Within a constant relaxation time in r²SCAN, As2Cs2Ni [Cmcm, no. 63] (temperature: 600, doping: 20) is found to have a Seebeck coefficient at 600 K and an electron concentration of 10²⁰ cm⁻³ in the constant relaxation time approximation of -295 μV K⁻¹ and a thermopower at 600 K for hole doping of 10²⁰ cm⁻³ within the constant scattering time approximation of 339 μV K⁻¹.